Simulation summary

We ran r2SCAN meta-GGA on BaGeO$_{3}$ (space group P2$_{1}$2$_{1}$2$_{1}$) and found that its enthalpy of formation is -2.49 eV atom⁻¹.